Simulation summary

Formula & Symmetry & System & Theory & Remark & Surface energy [J/m²] \\
\hline
(001)-oriented triclinic Cd31RuSe32 surface & #1 & - & DFT-r2SCAN & - & 0.31 \\
(110)-oriented stannite Cu2ZnGeS4 surface & #121 & - & r2SCAN+rVV10 & may be polar & 0.78 \\
(102)-oriented tetragonal YGa15Al16As32 surface & #121 & - & DFT-r2SCAN & - & 0.93 \\
(111)-oriented orthorhombic AgIn3Sb2Te2 surface & #35 & - & r2SCAN+rVV10 & - & 0.48 \\
CdAl4O7 & C2/c & (31-1) surface & DFT-r2SCAN & - & 1.48 \\
NiRu & P4/mmm & (100) surface, no spin & DFT-r2SCAN & - & 2.74 \\
(010)-oriented monoclinic Sr2InRuO6 surface & #12 & - & DFT-r2SCAN & - & 1.49 \\
(211)-oriented tetragonal CuMg2InSe4 surface & #121 & - & DFT-r2SCAN & - & 0.59 \\
(11-1)-oriented monoclinic Ca8Ta11SbO38 surface & #3 & - & DFT-r2SCAN & - & 1.10 \\
(210)-oriented tetragonal Ti5Se4 surface & #87 & - & DFT-r2SCAN & - & 0.62 \\
RbBaAg2Te4 & I4mm & (112) surface & DFT-r2SCAN & - & 0.32 \\
(10-1)-oriented monoclinic Al31BSb16P16 surface & #5 & - & DFT-r2SCAN & - & 1.01 \\
(001)-oriented tetragonal CuInSnSe4 surface & #82 & - & DFT-r2SCAN & - & 0.48 \\
(01-12)-oriented corundum-type Tl2O3 surface & - & - & DFT-r2SCAN & - & 0.88 \\
(310)-oriented cubic Nd3Ni3Bi4 surface & #220 & spin polarization neglected & DFT-r2SCAN & - & 0.97 \\
(100)-oriented tetragonal BiIn4Te3 surface & #139 & - & RPBE & - & 0.13 \\